LDA gives Zr3Al3C5 (P63/mmc) a volume of 11.8 Å³/atom.
r²SCAN predicts that Li2Sr2Nb3O10 (100) (#139) has a surface energy of 1.03 J/m2.
r²SCAN gives La6TeO12 (0001) (#148) a semilocal electron affinity of 2.35 eV and a semilocal ionisation energy of 5.92 eV.
r²SCAN gives the (001) surface of Mg2ZrSn (P4/nmm) (remark: on the Sn side of (001), next to Sn) a barrier to splitting gaseous H2 in r2SCAN of 0.81 eV, a transition-state energy for splitting H2 in r2SCAN of 0.81 eV and an energy of H2's fragments side by side in r2SCAN of 0.14 eV.